According to HSE06, a germanium substitutional on aluminum neighboring a germanium substitutional on aluminum in wurtzite aluminum nitride [P6₃mc] (charge +1, spin 1/2, about Cs symmetry, nucleus: Al with 4 N at 1.88 to 1.90 Å, 6.23 Å from the atom with the most spin, mean of 2 alike) (remark: this charge is never the stable one) has a ²⁷Al nuclear quadrupole coupling constant (NQCC) of 1.84 MHz, a η_EFG of 0.06, an atomic spin population (Voronoi partitioning) of 0.003 electrons, a spin-up minus spin-down s occupation in the atom's PAW sphere of 0.002 electrons and a spin-up minus spin-down p occupation in the atom's PAW sphere of 0.001 electrons.